| compound | symmetry | theory | result | experiment |
|---|---|---|---|---|
| orthorhombic Ag$_2$Al$_3$Cu$_2$Pt | Cmm2, no. 35 | PBEsol | volume 14.5 Å^3/atom | - |
| cubic MgO | F$\bar{4}$3m, no. 216 | PBEsol | D$_{calc}$ 2.798 g cm⁻³; average distance from each atom to its closest neighbor 1.981 Å; cell length a 4.574 Å; average Mg-site bond length (4 nearest neighbors) 1.981 Å | MgO (periclase, Fm-3m): density = 3.6 g/cm³ (specific gravity) |